Computed values

Tc5Si3 [I4/mcm], (112) surface | DFT (r2SCAN) | surface energy per unit area: 2.3 J m-2
In1 Sb1 Te3(01-18) slab [R3m] | DFT (r2SCAN) | surface energy per unit area: 0.2 J m-2
Mn1 U1(110) slab [Fd-3m] | DFT (r2SCAN) | surface energy per unit area: 1.9 J m-2
olivine-type CaMnGeO$_{4}$(201) slab | r2SCAN+U (remark: may be polar) | surface energy per unit area: 1.1 J m-2
Ag2 B1 Ga1 S4(110) slab [I-4] | DFT (r2SCAN) | surface energy per unit area: 0.7 J m-2
Mg2 N1 Sc6(100) slab [Fm-3m] | DFT (r2SCAN) | surface energy per unit area: 1.2 J m-2
In1 Ir1 Y4(331) slab [F-43m] | DFT (r2SCAN) | surface energy per unit area: 1.2 J m-2
Ta2V3Ge [P63/mmc], (20-21) surface | DFT (r2SCAN) | surface energy per unit area: 2.6 J m-2
Hf6 N1 Zr3(010) slab [Cmc2$_{1}$] | DFT (r2SCAN) | surface energy per unit area: 2.0 J m-2
Ga2 Ge1 O5(010) slab [P-1] | DFT (r2SCAN) | surface energy per unit area: 0.9 J m-2
Ba1 O6 Ru2(11-22) slab [P-31m] | DFT (r2SCAN) | surface energy per unit area: 0.8 J m-2
Al1 C1 O1 Sc1(10-10) slab [P6$_{3}$mc] | DFT (r2SCAN) | surface energy per unit area: 1.6 J m-2